crystal & space group & functional & volume [Å³/atom] \\
\hline
Al$_4$Ga$_3$MgBa$_2$ & P$\bar{4}$m2 & r²SCAN & 23 \\
Pd$_3$Co$_2$ & R$\bar{3}$m & r²SCAN & 13 \\
Os$_2$TlCsO$_8$ & P$\bar{1}$ & r2SCAN+rVV10 & 17 \\
UMgTlBr$_6$ & P$\bar{3}$1c & r2SCAN+U & 36 \\
Be$_2$ZnSrF$_8$ & C2/m & r²SCAN & 13 \\
TmDy$_2$Li$_3$Se$_6$ & C2/m & r²SCAN & 23 \\
CuPO$_4$ & Pnma & r²SCAN & 13 \\
RuFeV$_2$As$_2$ & Pm & r²SCAN & 15 \\
ReInBa$_4$O$_8$ & Cmmm & r²SCAN & 16 \\
Mg$_4$La$_3$Ca & Pmmm & r²SCAN & 32 \\
Tl2NiInF6 & Fm-3m & r2SCAN+U & 16 \\
Zr4PdN2 & Cmcm & r²SCAN & 16 \\